Computed values

[GFN1-xTB (tight binding)] ordered Ge1.5Si1.5C [Pmm2], -2.4% uniaxial strain along [001]: calculated Eg (direct) = 0.428 eV
[HSE06] CsF6LiZr [P312], -3% biaxial strain in the (0001) plane: calculated Eg (direct) = 9.171 eV, harmonic mean of the directional hole effective masses = 1.980 m₀, energy relative to the unstrained structure = 6.711 meV/atom, mean in-plane stress (negative in compression) = -1.658 GPa
[sX-LDA] AuCaGeNaS4 [C2], -4.5% biaxial strain in the (010) plane: calculated Eg (direct) = 2.216 eV
[GLLB-SC] ordered Mg0.25Cd0.75S0.875Se0.125 [P3m1]: calculated Eg (direct) = 2.199 eV